First-principles data

Within PBEsol + Landauer transport, the Σ3 (55-4)/(-1-18)[1-10] asymmetric tilt grain boundary in fcc Cu (remark: the same calculation in r2SCAN missed its lab check) is found to have an areal resistance of 0.118 fΩ m², a mean electron reflectivity seen from the (55-4) grain of 11.3 %, a mean electron reflectivity seen from the (-1-18) grain of 12.1 % and an area-normalized Landauer conductance of 0.9888 ×10¹⁵ S/m². The etch step (*Si)2(*SiH)SiF + HCl(g) → (*Si)(*SiH)SiClF + *SiH (HCl breaking the Si-Si back bond) on Si(100)-(2×1), with one H on each dimer atom (1.18 nm² cell) was studied in ωB97M-V//r²SCAN+rVV10 (remark: r2SCAN+rVV10 missed its lab check on barriers), where its energy barrier from the adsorbed state equals 1.53 eV, its transition state energy with respect to the separated reactants equals 1.24 eV, its reverse barrier equals 1.75 eV and its max_(i<j) (Ej − Ei) along the reaction path equals 1.53 eV. The reaction Sn-O-H* + Hf(NMe2)4 → Sn-O-Hf(NMe2)3* + HNMe2 (next cycle's ligand exchange; following O-H* + SnCl4 → O-SnCl3* + HCl and then O-SnCl3* + H2O → O-SnCl2(OH)* + HCl and then O-SnCl2(OH)* + H2O → O-SnCl(OH)2* + HCl and then O-SnCl(OH)2* + H2O → O-Sn(OH)3* + HCl; the grafted Sn is bonded to one O and one OH of the surface) on α-cristobalite SiO2(101) with 4.9 single silanols per nm² (1.63 nm² cell) was studied in ωB97M-V//r²SCAN+rVV10 (remark: not checked against measurements; other bonds change too), where its E_rxn (separated products vs. separated reactants) equals -1.65 eV, its reaction energy to the adsorbed product state, referenced to the separated reactants, before desorption equals -3.32 eV and its energy cost of desorbing the gaseous product from the surface equals 1.66 eV. Within RPBE//r²SCAN+rVV10, the etch reaction LaF3(s) + PMe3(g) → LaF3(PMe3)(g) of LaF3(s) (P-3c1) (remark: only r2SCAN+rVV10 has a lab check's verdict) is found to have a ΔE_rxn per atom removed (overall reaction) of 1.76 eV. Sb-doped 4H-SiC (P6₃mc, 1.3×10²¹ cm⁻³, 2.78% of C sites substituted) (dopants: neutral and periodic, site: hexagonal, neighbors: 4 Si, lattice: undoped r2SCAN, site symmetry: 3m, SOC: off) was studied in DFT-r2SCAN (remark: not checked against measurements; another form is close in energy, and other methods may prefer it), where its free-electron count per dopant equals 1. Within rev-vdW-DF2, adsorbed CHCCHCO on Ru(10-11) is found to have a minimum adsorbate–surface C–Ru distance of 2.02 Å, a minimum adsorbate–surface O–Ru distance of 2.09 Å, a longest C–H bond in the adsorbed species of 1.10 Å, a longest carbon-carbon bond length in the adsorbate of 1.43 Å and a r(C–O) within the adsorbate of 1.37 Å. An N atom (in C12H29N3Ta; bonded to C and Ta) of reacted Ta(NtBu)(NEt2)3 (split into C12H29N3Ta (on Si and Ti) and C4H10N (on Si and Ti)) on clean C54 TiSi2(001) surface (adsorbate coverage of 0.64 per nm²) was studied in r²SCAN ΔSCF on r²SCAN+rVV10 geometries (remark: not checked against measurements; the thin slab distorts; the surface is metastable, as it has a lower form; other products may be lower), where its core-level N 1s binding-energy shift (relative to N bonded to C and Ta in gaseous Ta(NtBu)(NEt2)3, after adding the adsorbate-free surface's work function) equals -1.25 eV, its initial-state part of the N 1s shift (relative to N bonded to C and Ta in gaseous Ta(NtBu)(NEt2)3, after adding the adsorbate-free surface's work function) equals 0.72 eV and its final-state (screening) part of the N 1s shift (relative to N bonded to C and Ta in gaseous Ta(NtBu)(NEt2)3, after adding the adsorbate-free surface's work function) equals -1.97 eV. A Si atom (in Cl2Si; bonded to 2 Cl, and to 3 Rh of the surface; one of 2 alike) of reacted Si2Cl6 (split into 2 × Cl2Si (on Rh) and 2 × Cl (on Rh)) on bare Rh(111) (coverage 1.01 per nm²) was studied in r²SCAN on r²SCAN+rVV10 geometries (remark: other products may be lower), where its Bader charge on Si in the ground state equals 2.02 e, its Q_Bader of Si (final state, incl. core-hole charge) equals 1.00 e and its adsorbate Bader electron gain in the core-hole state (overstates charge transfer) equals 1.60. Within RPBE on rescaled r²SCAN geometries, mode I cleavage on (211) in cubic AlNi (Pm-3m, #221) (for a stepped cleave in a cell measuring 4.95 by 8.09 Å) (remark: not checked against measurements) is found to have an ideal work of separation to form two relaxed surfaces in the most favorable configuration found with r2SCAN of 3.36 J m⁻². Within DFT-PBEsol, tin on the hafnium site (SnHf) in monoclinic HfO2 (neutral charge state) is found to have a Sn–O distance (5th nearest O atom) of 2.15 Å, a Sn–O stretching force constant for the 5th nearest O atom of 3.5 eV/Å², a Sn–O distance (6th nearest O atom) of 2.19 Å, a Sn–O stretching force constant for the 6th nearest O atom of 1.5 eV/Å², a Sn–O distance (7th nearest O atom) of 2.32 Å and a Sn–O stretching force constant for the 7th nearest O atom of -0.7 eV/Å². ZrCp(NMe2)3 adsorbed on bare TiN(100) (undissociated, 0.86 molecules/nm²) was studied in vdW-DF2, where its shortest Zr-N bond length between adsorbate and surface equals 2.44 Å. A surface Mg atom (bonded to 5 O, and to Cl of the adsorbate; 0.1 Å above the adsorbate-free surface's top heavy atom; one of 4 alike) beside intact adsorbed SiCl4 on clean MgO(100) slab (adsorbate coverage of 0.71 per nm²) was studied in HSE06 ΔSCF on r²SCAN+rVV10 geometries (remark: its lab check passed, but had no case like this; its calibration, in a metal, may not carry over; a bond of the surface opens), where its Mg 2p3/2 BE (vs. E_vac of the adsorbate-free surface, one-point calibration to experiment) equals 54.06 eV. the gas-phase dissociation Sb(OMe)2 → Sb(OMe) + OCH3 was studied in B2GP-PLYP-D3(BJ)//ωB97X-D3(BJ) (remark: not checked against measurements), where its dissociation energy at 0 K equals 2.88 eV. a Si vacancy with added 2 H near the interface of SiO2 on the polar faces of 4H-SiC (4H-SiC(0001) Si-face/SiO2, interface no. 1, 3.2 Å on the semiconductor side) was studied in TASK (remark: one site in one model; a broken-symmetry spin state; the same calculation in HSE06 missed its lab check), where its 0/-1 trap level above the valence band edge of 4H-SiC equals 1.07 eV. A surface Zn atom (bonded to 3 O, and to N of the adsorbate; 1.6 Å below the adsorbate-free surface's top heavy atom) beside reacted ZrCp(NMe2)3 (split into C9H17N2Zr (on O and Zn) and C2H6N (on Ga)) on bare amorphous InGaZnO4 (coverage 0.86 per nm²) was studied in HSE06 ΔSCF on r²SCAN+rVV10 geometries (remark: its lab check passed, but had no case like this; one small patch, and a learned potential made the glass; its calibration, in a metal, may not carry over; other products may be lower), where its Zn 2p3/2 BE (vs. E_vac of the adsorbate-free surface, one-point calibration to experiment) equals 1027.22 eV. Within harmonic transition-state theory on RPBE//rev-vdW-DF2, the reaction CpH* → (Cp)* + H* on Al-terminated γ-TiAl(110) (remark: the reactant is unbound in this method, so this means little) is found to have a log10 of the forward rate constant in s⁻¹ at 200 °C of 7.2, a log10 of the forward rate constant in s⁻¹ at 300 °C of 8.3 and a log10 of the forward rate constant in s⁻¹ at 400 °C of 9.2. Within ωB97X-D3(BJ), gaseous AsHCl2⁺ (doublet, cation of: dichloroarsine) is found to have an As–H interatomic distance of 1.514 Å, a distance between the central As atom and a coordinating Cl atom of 2.063 Å, an angle between two As–Cl bonds of 110 degrees, a minimum Cl-As-H angle of 107 degrees and a largest Cl–As–H bond angle of 108 degrees. Within LDA on r²SCAN+rVV10 geometries, a tetragonal P4mm PbTiO3(001) slab between two Ir-terminated IrAl(001) contacts held at the same potential (17 cation layers, PbO-terminated, CsCl-type IrAl strained to match the film, abrupt interfaces, single domain) (remark: not checked against measurements; the electrode is strained by up to 8.3%; sensitive to the k-mesh) is found to have an internal electric field along the film normal (positive along the polarization) of -0.2 MV/cm. The reaction MoCl5 → MoCl4* + Cl* on m-ZrO2(-111) hydroxylated with 4.5 bridging OH nm⁻² (surface cell area 1.33 nm², p = 10 Pa) was studied in transition-state theory on optB88-vdW//r²SCAN+rVV10 (remark: r2SCAN+rVV10 missed its lab check on sticking probabilities; an unconfirmed saddle; includes a rearrangement of the surface; other bonds change too; the saddle may be that of another motion; with estimated vibrations), where its Arrhenius activation energy of the surface reaction starting from the adsorbed state at 250 °C equals 0.31 eV, its log10(k/s⁻¹) from the adsorbed state at 250 °C equals 10.0 and its lg(rf / s⁻¹) per site, reverse reaction excluded, T = 250 °C equals 4.1. Within DFT-r2SCAN, an O atom (bonded to 4 In; 3.69 Å from the defect) at an O vacancy (charge 0; the missing O was bonded to 4 In; nearest metals In at 1.9 Å, In at 2.2 Å, In at 2.6 Å, In at 2.7 Å and Zn at 3.2 Å) in amorphous phase of In-Ga-Zn-O with 2:1:1 cation stoichiometry (remark: not checked against measurements; a learned potential made the glass; with the core hole its sign may differ) is found to have an initial-state O 1s core-level binding energy shift relative to the O average in the defect-free film of -0.01 eV and an O 1s BE shift (initial state only, same atom, defective minus pristine) of -0.15 eV. Within DFT-HSE06, interstitial Mo in ScAl7N8 (Cm) (an ordered alloy, with the pure elements as reservoirs) (remark: a lower state may be missing; an unsure finite-size correction; a hybrid suits this metal reservoir poorly; not checked against measurements) is found to have a defect formation energy ΔHD,q (q = +5, EF = EV) of -2.26 eV. Si:ZrO2 (tetragonal P42/nmc, 12.5 cat.% Si, clustered on adjacent cation sites) (supercell of Zr28Si4O64, σij = 0 for all components) was studied in HSE06 on r²SCAN+rVV10 geometries (remark: not checked against measurements; the tetragonal cell is distorted, and is tetragonal only on average), where its computed Eg (counting any defect levels) equals 5.38 eV. Within CCSD(T) with measured sublimation enthalpies, the reaction MoO2F2(g) + 3/2 Si2H6(g) → Mo(s) + SiF2(g) + 2 SiO(g) + 9/2 H2(g) is found to have a reaction enthalpy at 298 K of 0.32 eV. Within rev-vdW-DF2//r²SCAN+rVV10, an inhibitor layer of acetic acid (bound by AcOH → C2H3O2* + ½ H2) on W(110) (clean surface) (A = 1.48 nm² per cell) (remark: r2SCAN+rVV10 missed its lab check on layers' densities and losses) is found to have a reaction energy per added molecule from 0 to 0.7 per nm² of -2.10 eV, a reaction energy per added molecule from 0.7 to 1.3 per nm² of -2.14 eV, a reaction energy per added molecule from 1.3 to 2.7 per nm² of -2.15 eV, a reaction energy per added molecule from 2.7 to 3.4 per nm² of -2.21 eV, a reaction energy per added molecule from 3.4 to 4 per nm² of -2.29 eV and a reaction energy per added molecule from 4 to 4.7 per nm² of -2.20 eV. Within binary-encounter-Bethe (BEB) theory on Hartree-Fock orbitals with an ωB97M-V threshold, gaseous Nb(OEt)4 (name: tetraethoxoniobium) (remark: not checked against measurements; Hartree-Fock's electronic state may differ from DFT's) is found to have a total cross section for ionization by electron impact at 8 eV of 0.259 Å², a total cross section for ionization by electron impact at 10 eV of 0.511 Å², a total cross section for ionization by electron impact at 12 eV of 0.840 Å², a total cross section for ionization by electron impact at 15 eV of 2.86 Å², a total cross section for ionization by electron impact at 20 eV of 8.92 Å² and a total cross section for ionization by electron impact at 30 eV of 18.9 Å². Within DFT-r2SCAN, an O atom (bonded to 4 In; 3.34 Å from the defect) at interstitial H (charge -1; as H on metal; nearest metals In at 1.9 Å, In at 2.0 Å, In at 2.8 Å, In at 2.8 Å and In at 3.3 Å) in amorphous In2O3 (remark: not checked against measurements; a learned potential made the glass; usually not the lowest form at this charge; without the cell's charged background, about 0.2 eV higher per unit of positive charge; with the core hole its sign may differ) is found to have an initial-state O 1s core-level binding energy shift relative to the O average in the defect-free film of 0.10 eV and an O 1s BE shift (initial state only, same atom, defective minus pristine) of -0.10 eV. the gas-phase reaction SiHCl3 + H2O → SiCl3(OH) + H2 was studied in PBE0-D3(BJ) (remark: not checked against measurements; the barrier from the reactants' complex may be much higher), where its single-step enthalpy barrier at 298 K from separated reactants equals 130.5 kJ mol⁻¹ and its Eyring activation entropy of one step at 298 K and 1 bar, with separated reactants as reference equals -142 J/(mol K). Within transition-state theory on r²SCAN+rVV10, Mo(CO)6 adsorbed on a full inhibitor layer of acetic acid (bound by AcOH + NH2* → C2H3O2* + NH3; 4.3 per nm²) on a-Si3N4 slab terminated by NH2 (4.3 nm⁻²) and NH (4.3 nm⁻²) (surface cell area 1.16 nm², p = 10 Pa) (remark: not checked against measurements; one patch of a glass that a learned potential made; the slab has a lower form; with estimated vibrations) is found to have a log10 of the equilibrium site occupancy (fraction of sites) by the intact molecule at 250 °C, neglecting reactions of -7.4. Within DFT-PBEsol, a 3-atom Rh cluster on bare Ge(100), with buckled dimers (p(2×2)) (lowest form found, including any reaction with the surface) (remark: the same calculation in r2SCAN+rVV10 missed its lab check; an atom lies within the surface; may include a change of the surface itself; it reacts with the surface, and a lower structure may well be missing) is found to have an average adatom–adatom binding energy per atom of the cluster, isolated-adatom reference (positive = attractive) of 0.70 eV. Within LAK on r²SCAN geometries, an O atom (bonded to 3 In; to 3 In and 1 Zn without the defect; 3.02 Å from the defect) at interstitial H (charge -1; as a hydroxyl; nearest metals Zn at 2.4 Å, Zn at 2.5 Å, In at 2.5 Å, In at 2.9 Å and In at 3.3 Å) in amorphous phase of In-Ga-Zn-O with 5:1:3 cation stoichiometry (remark: such values missed their lab check; a learned potential made the glass; it may ionize in a larger cell; metals trap two of the electrons, and in HSE06 such forms are almost never as stable as charge +1; includes a lasting rearrangement of the glass) is found to have a ¹⁷O quadrupolar coupling constant C_Q of 4.22 MHz. Within r²SCAN+rVV10 with HSE06 band edges, interstitial Cr in AlSb (F-43m) (in the growth that favours it most, with chemical potentials relative to the elements of -0.13 eV for Cr) (remark: a lower state may be missing; the guest may have taken a host atom's site; not checked against measurements) is found to have a defect formation energy ΔHD,q (q = -1, EF = EV) of 4.03 eV. a single interstitial Be atom in a-W2N (largest interstitial voids as initial sites, relaxed, arithmetic mean over sites) was studied in PBEsol on r²SCAN geometries (remark: the same calculation in r2SCAN missed its lab check; a learned potential made the glass; the glass settled further at some sites; single hops understate the barrier to diffusion), where its minimum single-hop barrier equals 0.92 eV and its solution energy at the transition state of the lowest-barrier hop (bulk Be reference) equals 0.35 eV.